| crystal | system | functional | 50% thermal conductivity accumulation frequency [cm⁻¹] | 90% thermal conductivity accumulation frequency [cm⁻¹] |
|---|---|---|---|---|
| spinel CoFe2O4 | at T = 300 K | r2SCAN+U | 61 | 154 |